Task: estimate the r2SCAN+rVV10 result for BaAgBiCl6 (No. 163).
Answer: avg. Bader vol. (Ag) 20.6 Å^3, avg. Bader vol. (Ba) 28.0 Å^3, avg. Bader vol. (Bi) 20.4 Å^3 and avg. Bader vol. (Cl) 32.4 Å^3